Computed values

We ran r²SCAN+rVV10 on ReH2Br6 [P21/c] and found that its average electron effective mass is 9.50 mₑ.
When Mg3WN4 [Pmn21] is calculated with r²SCAN, the average electron effective mass is 3.70 mₑ.